Computed values

- InAl2GaAs3Sb in P1, Ge substituting for Sb (site 2 of 2), 25% Ge: r2SCAN length of lattice vector a 7.208 Å, unit cell dimension b 8.241 Å, c-axis length 8.331 Å, average distance from the dopant site to its 4 nearest neighbors 2.473 Å, ΔV_atom/V_atom -1.403 %
- Ga3In3P2As4 in Pm, Si replacing P (next to 1 Ga and 3 In), sublattice concentration 1/4: PBEsol length of lattice vector a 7.063 Å, unit cell dimension b 4.108 Å, c-axis length 10.16 Å, average distance from the dopant site to its 4 nearest neighbors 2.497 Å, ΔV_atom/V_atom 0.445 %
- niccolite (NiAs): PBE length of lattice vector a 3.648 Å, c-axis length 5.050 Å, calculated density 7.626 g/cm3, average nearest-neighbor distance 2.455 Å, shortest interatomic distance 2.455 Å [experiment: a = 3.61, c = 5.02 Å (NiAs type), density 7.78 g/cm³ (nickeline, from specific gravity)]
- InSc2YN4 in I-4m2, Ti replacing Sc (site 2 of 2), 25% Ti doping: PBEsol length of lattice vector a 4.594 Å, c-axis length 9.140 Å, average distance from the dopant site to its 6 nearest neighbors 2.199 Å, ΔV_atom/V_atom -2.353 %
- In5GaN3As3 in P31m: LDA length of lattice vector a 6.500 Å, c-axis length 6.501 Å
- wurtzite CdTe in P63mc: PBEsol length of lattice vector a 4.592 Å, c-axis length 7.529 Å, calculated density 5.798 g/cm3, average nearest-neighbor distance 2.815 Å, shortest interatomic distance 2.815 Å [experiment: a = 4.6, c = 7.5 Å (wurtzite), density 5.9 g/cm³ (wurtzite, 300 K)]
- fluorite-type NiSi2, Co replacing Ni, 12.5% Co doping: PBEsol length of lattice vector a 5.371 Å, average distance from the dopant site to its 8 nearest neighbors 2.298 Å, ΔV_atom/V_atom -1.117 %
- GaBNAs in Pmn2_1: r2SCAN length of lattice vector a 3.293 Å, unit cell dimension b 5.650 Å, c-axis length 5.443 Å, calculated density 5.558 g/cm3, average nearest-neighbor distance 1.796 Å, mean As–neighbor distance (3 nearest neighbors) 2.078 Å
- Li2HfWO6 in R3, Na substituting for Li (3-fold site), 1 in 8: PBE length of lattice vector a 5.272 Å, c-axis length 13.90 Å, average distance from the dopant site to its 3 nearest neighbors 2.197 Å, ΔV_atom/V_atom 2.190 %
- Li2MnCoAs2 in P-4m2: PBE (remark: doubtful) length of lattice vector a 3.808 Å, c-axis length 6.225 Å
- ordered Hf0.25Zr0.75N in P-6m2: r2SCAN length of lattice vector a 3.173 Å, c-axis length 10.95 Å
- MgH2O2, Cd replacing Mg in a sheet, sublattice concentration 1/7: PBEsol length of lattice vector a 3.191 Å, thickness t measured between outermost atomic centres 4.074 Å, average distance from the dopant site to its 6 nearest neighbors 2.286 Å, change in the in-plane area per atom 3.416 %
- SnGaPt6 in P4/mmm: PBE length of lattice vector a 4.002 Å, c-axis length 7.998 Å, calculated density 17.62 g/cm3, average nearest-neighbor distance 2.791 Å, mean Ga–neighbor distance (12 nearest neighbors) 2.796 Å
- AlSb, Te replacing Sb, 12.5% Te doping: PBE length of lattice vector a 6.256 Å, average distance from the dopant site to its 4 nearest neighbors 2.799 Å, ΔV_atom/V_atom 1.163 %
- TlMo3Te3 in P6_3/m: PBEsol length of lattice vector a 9.403 Å, c-axis length 4.558 Å [experiment: a = 9.428, c = 4.583 Å (Tl2Mo6Se6 type, single crystal, X-ray diffraction)]
- Sn3TiS4Te4 in R3m: PBEsol length of lattice vector a 7.819 Å, c-axis length 18.78 Å
- MoTaGeSi3 in P4mm: LDA length of lattice vector a 3.237 Å, c-axis length 8.046 Å
- MoWGeSi3 in Amm2: PBEsol length of lattice vector a 4.556 Å, unit cell dimension b 4.562 Å, c-axis length 7.911 Å
- 4H-SiC: r2SCAN length of lattice vector a 3.078 Å, c-axis length 10.08 Å, calculated density 3.222 g/cm3, average nearest-neighbor distance 1.884 Å, shortest distance between non-H atoms 1.883 Å [experiment: a = 3.073, c = 10.115 Å (4H), density 3.211 g/cm³ (4H)]
- ordered PtGe0.5Si0.5 in Pm, Al replacing Si (next to 2 Ge and 6 Pt), 12.5% Al doping: PBEsol length of lattice vector a 5.665 Å, unit cell dimension b 7.286 Å, c-axis length 6.032 Å, average distance from the dopant site to its 8 nearest neighbors 2.671 Å, ΔV_atom/V_atom 0.117 %
- Ba2HF3 in R3m, O substituting for F (site 3 of 3), 1 in 12: PBEsol length of lattice vector a 4.353 Å, c-axis length 21.51 Å, average distance from the dopant site to its 4 nearest neighbors 2.648 Å, ΔV_atom/V_atom -0.108 %
- CuAl in R-3m: LDA length of lattice vector a 2.729 Å, c-axis length 12.04 Å
- VAg3O4 in P-1, Mg replacing Ag (4-fold site), sublattice concentration 1/12: r2SCAN length of lattice vector a 4.823 Å, unit cell dimension b 5.794 Å, c-axis length 9.511 Å, average distance from the dopant site to its 4 nearest neighbors 2.014 Å, ΔV_atom/V_atom -0.476 %
- CoCl2 in C2/m, Cu replacing Co, sublattice concentration 1/12: rVV10 length of lattice vector a 6.248 Å, unit cell dimension b 3.539 Å, c-axis length 6.048 Å, average distance from the dopant site to its 6 nearest neighbors 2.482 Å, ΔV_atom/V_atom -0.013 %
- NiPdGeSi in Pmn2_1: PBE length of lattice vector a 3.428 Å, unit cell dimension b 5.597 Å, c-axis length 6.031 Å, calculated density 7.630 g/cm3, average nearest-neighbor distance 2.392 Å, shortest interatomic distance 2.350 Å
- GeSSe in P-3m1: r2SCAN+D3(BJ) length of lattice vector a 3.500 Å, c-axis length 12.04 Å
- GeBiSbTe4 in R3m: r2SCAN+rVV10 length of lattice vector a 4.296 Å, c-axis length 41.89 Å
- ordered Mg0.5Zn0.5O in P3m1, with -1.5% equibiaxial strain applied parallel to (0001): PBEsol length of lattice vector a 3.218 Å, c-axis length 5.213 Å
- BiSbSeTe2 in R3m: PBE+D3(BJ) length of lattice vector a 4.244 Å, c-axis length 29.49 Å
- SnSi4C5 in R3m, Ge substituting for Si (site 4 of 4), 1 in 28: PBE length of lattice vector a 3.198 Å, c-axis length 39.49 Å, average distance from the dopant site to its 4 nearest neighbors 2.009 Å, ΔV_atom/V_atom 0.417 %
- Pt3Ge2 in Cmcm: PBEsol length of lattice vector a 3.457 Å, unit cell dimension b 12.17 Å, c-axis length 7.597 Å, calculated density 15.18 g/cm3, average nearest-neighbor distance 2.558 Å, mean Ge–neighbor distance (7 nearest neighbors) 2.584 Å
- ordered AlP0.75As0.25 in Pm, Zn replacing Al (site 4 of 4), 6.25% Zn doping: r2SCAN length of lattice vector a 6.431 Å, unit cell dimension b 3.867 Å, c-axis length 6.762 Å, average distance from the dopant site to its 4 nearest neighbors 2.396 Å, ΔV_atom/V_atom -0.177 %